YRh4Si2 (space group P42/mnm), neutral Y vacancy, 28-atom cell, from the pure elements | DFT (PBEsol) | formation energy: 4.91 eV
In7As3Sb4 (space group Cm), neutral In vacancy (site 4 of 7), 42-atom cell, from the pure elements | DFT (PBEsol) | formation energy: 1.87 eV
TaCuGe2 (space group P4/nmm), neutral tantalum vacancy, vs. pure elements, 32 atoms/cell | r²SCAN+SOC (remark: doubtful: it includes the strain energy of another functional's geometry) | formation energy: 1.68 eV
InGaSSe (space group Pmn21), neutral Ga vacancy, 32-atom cell, from the pure elements | DFT (PBEsol) | formation energy: 3.20 eV